Task: estimate the DD-PBE0 on HSE06 geometries result for C on Al's site next to interstitial H in alpha-Al2O3 (R-3c) (charge -1, spin 1/2, about C1 symmetry, nucleus: Al with 6 O at 1.84 to 2.13 Å, 3.08 Å from the atom with the most spin) (remark: this charge is never the stable one; the isotropic part lacks core polarization).
Answer: isotropic hyperfine parameter a for ²⁷Al 10.9 MHz and ²⁷Al dipolar hyperfine coupling b (A∥ = a_iso + 2b) 1.38 MHz

Task: estimate the HSE result for Mg substituting for Al (Mg_Al) in wurtzite AlN (charge 0, spin 1/2, about C3v symmetry, nucleus: Al with 4 N at 1.89 to 1.90 Å, 4.24 Å from the atom with the most spin, mean of 6 alike) (remark: the isotropic part lacks core polarization).
Answer: isotropic hyperfine parameter a for ²⁷Al -1.16 MHz and ²⁷Al dipolar hyperfine coupling b (A∥ = a_iso + 2b) 0.51 MHz